First-principles data

GGA-PBEsol gives a mercury-for-indium substitution (site 1 of 2) in tetragonal YScIn2N4 (No. 99) (on 1 of 8 sublattice sites) (remark: doubtful) a total magnetization of the cell of 0.186 Bohr magnetons and a maximum local spin moment of 0.027 Bohr magnetons.